the reaction AlI2* + CuI* → AlI3* + Cu* on Al-terminated θ-CuAl2(001) was studied in rev-vdW-DF2 (remark: this method missed its lab check; the saddle is only one stage's, and another may be higher; DFT didn't follow the whole path), where its activation barrier from the separately adsorbed reactants equals 0.52 eV.

Au2TiAl [Fm-3m] (r2SCAN structure) was studied in LAK (remark: the lattice has imaginary phonons at 295 K in one or more functionals), where its ballistic conductance per area (across the (001) plane) equals 0.535 ×10¹⁵ S/m², its ballistic conductance per area (across the (110) plane) equals 0.552 ×10¹⁵ S/m² and its ballistic conductance per area (across the (111) plane) equals 0.588 ×10¹⁵ S/m².